Computed values

- triclinic LiSn2O3(OH)3 in #1: r²SCAN+rVV10 magnetic moment 0.00 μ_B/atom
- hexagonal Cu2SiO3 in #176: HSE06 hybrid DFT computed energy band gap 2.58 eV
- trigonal Co3BeAl2 in #164: r2SCAN meta-GGA modulus of elasticity in shear 137 GPa, Young modulus 335 GPa
- orthorhombic Zr2Si3(103) in #51: r2SCAN meta-GGA work function Φ 4.38 eV
- cubic Nb3OsO in #204: r2SCAN meta-GGA ΔHf -0.80 eV atom⁻¹
- scheelite-type LuVO4: HSE06 hybrid DFT computed energy band gap 4.18 eV [lab value: LuVO4 (I41/amd): band gap = 3.8 eV (single crystal)]
- V4AlC3 MAX phase in P63/mmc, (10-10) surface: the study of adsorption in HSE06+D4 (starting from r²SCAN's structures) O* adsorption energy ΔE_ads (hybrid DFT, HSE06+D4) -1.88 eV
- orthorhombic Mo2SiS6 in #35: r²SCAN+rVV10 volume 22.2 Å^3/atom
- MgAl2SiSb4 in I-4: HSE06 with spin-orbit coupling computed energy band gap 0.78 eV
- triclinic SrHPO4 in #1: HSE06 hybrid DFT volume 12.4 Å^3/atom
- CsThIr4Ge4 in P4/nmm: r2SCAN meta-GGA volume 21.9 Å^3/atom
- trigonal ScGaTeO6 in #150: r²SCAN+rVV10 electron DOS mass 0.48 m0, hole density-of-states effective mass 22.82 m0, minimum energy separation to the next conduction band for states near the CBM 0.25 eV, electron effective mass in the lightest direction 0.46 m0, electron effective mass in the heaviest direction 0.57 m0, absolute CBM offset between spin channels 0.00 eV
- rhombohedral Pt8Cu3Ag5 in #166: r²SCAN+rVV10 ΔHf -0.10 eV atom⁻¹
- trigonal NiTc2O8 in #165: r²SCAN+U volume 15.8 Å^3/atom
- cubic TlTaF6 in #206: r2SCAN meta-GGA magnetic moment 0.00 μ_B/atom
- Zn2SiS4 in C2221: r2SCAN meta-GGA B0 44 GPa
- cubic Al3Si(211) in #221: r2SCAN meta-GGA E_surf 0.80 J/m²
- Hf2TiO6 in P21/c: r2SCAN meta-GGA B0 203 GPa
- cubic La3Al5O12 in #230: r²SCAN, with faces that a learned potential relaxed and DFT didn't energy of formation of a 5 nm nanocrystal based on surface slabs optimised with an ML potential instead of DFT -3.325 eV atom⁻¹
- cubic Mn2Au3 in #213: r2SCAN meta-GGA ΔHf -0.17 eV atom⁻¹
- tetragonal BiCu23GaAs7S32 in #111: r²SCANh ΔHf -0.30 eV atom⁻¹
- orthorhombic WCoSi in #40: r2SCAN meta-GGA ΔHf -0.34 eV atom⁻¹
- trigonal AlZrTaO6 in #150: HSE06 hybrid DFT computed minimum vertical gap between the valence and conduction bands 5.47 eV
- CsLi2I3 in Cmcm: r²SCAN+rVV10 volume 35.5 Å^3/atom
- trigonal ScTa3N4(01-11) in #164: r2SCAN meta-GGA E_surf 1.92 J/m²
- rhombohedral Ta3Ru8Al3Sn2(11-20) in #166: r²SCAN+rVV10 E_surf 2.74 J/m²
- orthorhombic BaAg in #63: r²SCAN+rVV10 mean surface energy of the equilibrium morphology 0.53 J/m², proportion of the equilibrium particle surface occupied by the dominant facet type 40 %, degree of flatness of the equilibrium particle shape 1.3, particle elongation (Gibbs–Wulff construction) 1.01, degree of sphericity of the equilibrium crystal habit 0.91, 5 nm particle formation energy -0.082 eV atom⁻¹
- monoclinic MgCdSi2P4 in #7, Ag on the Mg site (AgMg): the study of a defect (r²SCAN+rVV10, against HSE06's band edges) ΔHf of the defect at EF = E_VBM + Eg/2 in its most favorable growth limit 0.32 eV
- triclinic Mg10Ga2O13 in #2, spin polarisation off: r2SCAN meta-GGA ρ 4.11 g/cm^3, E_coh per atom 5.16 eV atom⁻¹
- monoclinic PbSeO4 in #15: an optimally tuned hybrid (PBE-based, with a spin-orbit correction) computed Eg,dir − Eg,fund (OT hybrid functional) 0.16 eV
- tetragonal NaGa3Si in #107, spin polarisation off: r2SCAN meta-GGA ρ 4.44 g/cm^3, E_coh per atom 2.96 eV atom⁻¹, D(EF) 0.166 per eV per atom
- tetragonal K2PbTi2O6 in #139: r2SCAN meta-GGA electronic part of the relative permittivity at the r²SCAN level 4.39